Calculated properties

r²SCAN+rVV10+SOC gives vacancy-ordered double perovskite HfCs2Br6(111) surface (slab thickness = 6.2 Å) a surface energy γ of 0.15 J/m². EAM (force field) predicts that AuPt4(101) surface (I4/m, No. 87) (slab thickness = 10.0 Å) has a surface energy γ of 1.50 J/m². MACE-MPA-0 (machine-learned potential) gives PtEuGe(001) surface (P213, No. 198) (slab thickness = 12.9 Å) a surface energy γ of 0.94 J/m². SG4 gives CoZrSi(010) surface (P21/m, No. 11) (slab thickness = 7.5 Å) (remark: doubtful: it includes the strain energy of another functional's geometry) a surface energy γ of 2.72 J/m². PET-OMAD-S (machine-learned potential) predicts that AlAgYLa(110) surface (F-43m, No. 216) (slab thickness = 10.4 Å) has a surface energy γ of 0.82 J/m². r²SCAN+D3(BJ)-ATM+SOC gives the (010) surface of Ca2CdBi2 (Cmc21) (17.5 Å film) (remark: doubtful: it includes the strain energy of another functional's geometry) a surface energy γ of 0.66 J/m². DFT-r2SCAN predicts that AgAuMn(100) surface (I4mm, No. 107) (slab thickness = 8.3 Å) (remark: doubtful: it includes the strain energy of another functional's geometry) has a surface energy γ of 1.32 J/m². DFT-HSE06 gives Cu5Ag(110) surface (Amm2, No. 38) (slab thickness = 4.4 Å) (remark: doubtful: it includes the strain energy of another functional's geometry) a surface energy γ of 1.26 J/m². DFT-HSE06 predicts that Pd6Pt2V(100) surface (Fmmm, No. 69) (slab thickness = 7.7 Å) (remark: doubtful: it includes the strain energy of another functional's geometry) has a surface energy γ of 1.73 J/m². r²SCAN+rVV10 predicts that SnSc3O(100) surface (P4/mbm, No. 127) (slab thickness = 12.3 Å) has a surface energy γ of 1.48 J/m². DFT-r2SCAN gives RhCaSi(100) surface (P4/nmm, No. 129) (slab thickness = 10.2 Å) a surface energy γ of 1.22 J/m². DFT-r2SCAN predicts that Co4Fe2CGe2(101) surface (I4/mmm, No. 139) (slab thickness = 4.1 Å) (remark: doubtful: it includes the strain energy of another functional's geometry) has a surface energy γ of 1.14 J/m². DFT-HSE06 gives Ni3Ge2(0001) surface (R-3m, No. 166) (slab thickness = 12.2 Å) (remark: doubtful: it includes the strain energy of another functional's geometry) a surface energy γ of 1.46 J/m². DFT-r2SCAN gives the (100) surface of Fr2MoOCl5 (I4mm) (10.9 Å film) a surface energy γ of 0.11 J/m². DFT-HSE06 gives Cd2BeMgTe4(010) surface (Cm, No. 8) (slab thickness = 11.0 Å) a surface energy γ of 0.23 J/m². DFT-PBEsol gives YB2C(100) surface (Pbam, No. 55) (slab thickness = 13.4 Å) a surface energy γ of 2.60 J/m². DFT-r2SCAN gives the (001) surface of NbNiGe (I4/mmm) (19.3 Å film) a surface energy γ of 2.00 J/m². rMS-RPBEl gives InAuMgCa(110) surface (C2/m, No. 12) (slab thickness = 12.4 Å) (remark: doubtful: it includes the strain energy of another functional's geometry) a surface energy γ of 0.92 J/m². DFT-r2SCAN predicts that the (10-11) surface of Au3Al2 (R-3m) (10.5 Å film) has a surface energy γ of 0.95 J/m². DFT-r2SCAN gives Cu2Ti(010) surface (Cmcm, No. 63) (slab thickness = 9.0 Å) (remark: doubtful: it includes the strain energy of another functional's geometry) a surface energy γ of 1.77 J/m². HSE12s gives β-Cr2N(10-10) surface (slab thickness = 4.1 Å) (remark: doubtful: it includes the strain energy of another functional's geometry) a surface energy γ of 2.69 J/m². DFT-HSE06 predicts that AlAg2(100) surface (P4/nmm, No. 129) (slab thickness = 8.6 Å) (remark: doubtful: it includes the strain energy of another functional's geometry) has a surface energy γ of 0.89 J/m². mBEEF predicts that the (110) surface of TaCo5Al4 (P4/mmm) (7.9 Å film) (remark: doubtful: it includes the strain energy of another functional's geometry) has a surface energy γ of 2.65 J/m². PET-OMAD-S (machine-learned potential) gives Al5Zn2Sr(100) surface (Immm, No. 71) (slab thickness = 10.4 Å) a surface energy γ of 0.73 J/m².